Computed values

Task: estimate the r²SCAN+rVV10 result for a loss peak (mostly the O-H stretch of OH bonded to Ga and In) in the infrared difference spectrum (after less before, reacting groups only, field normal to the surface, 20 cm-1 line width) of the step O-H* + O-AlMe2* → (O)2AlMe* + CH4 (earlier: AlMe3 monomer binds at O-H and loses Me as CH4) on amorphous InGaZnO4 with 6.9 OH per nm² (1.2 nm² cell) (remark: such values missed their lab check in r2SCAN+rVV10; one small patch, and a learned potential made the glass; noisy force constants; the product may have lower forms).
Answer: harmonic wavenumber 3806 cm-1